DFT results

We ran RPBE on Ru self-diffusion along the (21-31) twin boundary in hcp Ru (remark: the same calculation in r2SCAN missed its lab check) and found that its Ru vacancy formation energy is 1.31 eV and its Ru self-interstitial atom formation energy is 1.60 eV.